Computed values

[r2SCAN+U] V8ZnMg3O16 in C2, absolute temperature 300 K: κL along a = 25 W/(m·K), κph ∥ b = 26 W/(m·K), κph ∥ c = 24 W/(m·K)
[DFT-r2SCAN] Sr2PdPtO6 in R-3: upper limit of the phonon spectrum = 616 1/cm, average phonon wavenumber = 294 1/cm, Debye temperature from the mean phonon frequency = 563 K, largest gap in the vibrational density of states (VDOS) = 95 1/cm, zero-point energy (ZPE) = 54.6 meV atom⁻¹, heat capacity per unit mass at constant volume and 298 K = 0.356 J/g·K
[r2SCAN + spin-orbit coupling] AlAgSiSe4 in I-4, conduction electrons: max. power factor/τ (Seebeck magnitude ≥ 100 μV/K, T = 300 K) = 3.1 ×10¹⁰ W/(m K² s), max. power factor/τ (Seebeck magnitude ≥ 100 μV/K, T = 600 K) = 20 ×10¹⁰ W/(m K² s)
[r2SCAN + spin-orbit coupling] InAlS2 in C2/c, electrons (remark: The undoped crystal's own electrons and holes change the coefficient by 10 μV/K or more up to 10¹⁸ per cm³ at 900 K, and the second set's often at heavier doping and lower temperature too. Those values hang on the gap, and on giving electrons and holes the same relaxation time. r2SCAN usually makes a gap too narrow. HSE06 gives these bands a gap of 0.92 eV): peak τ-scaled power factor σS²/τ at 300 K = 3.2 ×10¹⁰ W/(m K² s), peak τ-scaled power factor σS²/τ at 600 K = 10 ×10¹⁰ W/(m K² s), peak τ-scaled power factor σS²/τ at 900 K = 20 ×10¹⁰ W/(m K² s)
[r2SCAN+rVV10] Al2Mg2Se4S in P-3m1, absolute temperature 600 K: κL along a = 3.6 W/(m·K), κph ∥ b = 3.6 W/(m·K)
[HSE06 + spin-orbit coupling] Al2SbAs in I-42d, electrons: peak τ-scaled power factor σS²/τ at 300 K = 9.4 ×10¹⁰ W/(m K² s), peak τ-scaled power factor σS²/τ at 600 K = 27 ×10¹⁰ W/(m K² s), peak τ-scaled power factor σS²/τ at 900 K = 57 ×10¹⁰ W/(m K² s)
[r2SCAN+rVV10] La3GeSe6 in Cmc21: Ge–Se nearest-neighbor distance = 2.46 Å, La–Se nearest-neighbor distance = 2.92 Å
[DFT-r2SCAN] Pt4Ti2HfSb4 in I-42m: u_rms,∥c(Hf, 298 K) = 0.064 Å, root mean square atomic displacement (Hf, ⊥ c, 298 K) = 0.063 Å, u_rms,∥c(Ti, 298 K) = 0.071 Å, root mean square atomic displacement (Ti, ⊥ c, 298 K) = 0.070 Å, u_rms,∥c(Pt, 298 K) = 0.071 Å, root mean square atomic displacement (Pt, ⊥ c, 298 K) = 0.070 Å
[DFT-r2SCAN] Zn2Ba2AsPO in Cm: heat capacity per unit mass at constant volume and 298 K = 0.311 J/g·K
[r2SCAN + spin-orbit coupling] Sr3Al2As4 in C2/c, electrons: max. power factor/τ (Seebeck magnitude ≥ 100 μV/K, T = 300 K) = 9.0 ×10¹⁰ W/(m K² s)
[DFT-r2SCAN] Pd4Se in P-421c, at 300 K (remark: metallic, and in good metals electrons carry most of the heat; the lattice part leaves out scattering by electrons, so may be too high): κe (Wiedemann–Franz, 300 K) = 14 W/(m·K), κL along a = 1.6 W/(m·K), κph ∥ b = 1.6 W/(m·K), κph ∥ c = 1.3 W/(m·K)
[DFT-r2SCAN] Cu6AlGe in Pmm2: λe-ph = 0.29, partial λ of the lowest three phonon branches relative to λ_tot = 25 %, superconducting transition temperature = 0.00 K, Tc^aniso = 0.00 K, renormalized Sommerfeld coefficient γ0(1 + λep) = 6.8 mJ/(K² mol of formula units), DOS at EF summed over both spin channels = 0.28 per eV per atom